[band alignment (HSE06, as a correction to r2SCAN+rVV10)] Cu2CdSiSe2S2 (C2), (100) surface: minimum band offset relative to InP (HSE06) = -0.13 eV, VBO for holes coming from InP (HSE06, most stable face) = -0.13 eV, HSE06 CBO vs. InP at the lowest-energy facet = 0.62 eV
[hybrid DFT (HSE06)] 3C-SiC (F-43m): magnetic moment per atom = 0.0 Bohr magnetons per atom
[hybrid DFT (HSE06)] SrAs2O6 (P-31m): minimum direct CB1–CB2 splitting near the CBM (HSE06, up to 5 eV) = 1.91 eV
[r2SCAN+rVV10] MgScAlO4 (C2/m), (010) surface: ionisation energy I at the semilocal level = 5.93 eV, electron affinity at the semilocal level = 0.89 eV
[DFT (r2SCAN)] LaPd2Ge (Pnma): bulk modulus B_0 = 108 GPa
[DFT (r2SCAN)] CaAg2Bi2 (P4/nmm): calculated bandgap = 0.0 eV
[r2SCAN+rVV10] ZnBeTe2 (Pna21): E_form = -0.5 eV/atom
[DFT (r2SCAN)] MnCoB3(131) (Cmcm): work function = 5.0 eV
[hybrid DFT (HSE06)] RaErAuSe3 (Cmcm) (remark: 4f levels left out): calculated bandgap = 2.0 eV
[DFT (r2SCAN)] Ti5Sn3 (P63/mcm), (0001) surface (remark: on (0001), with the saddle 0.59 eV below the gas): r²SCAN barrier height E_b for dissociative chemisorption of gaseous H2O = 0.00 eV
[HSE06, as a correction to r2SCAN] inverse trirutile Cr2WO6(110), atoms: relaxed in HSE06, against: GaAs: IP_HSE06 = 7.95 eV, electron affinity χ calculated with HSE06 = 5.13 eV
[r2SCAN+rVV10] Mg2P2Se6 (C2/m): magnetic moment per atom = 0.0 Bohr magnetons per atom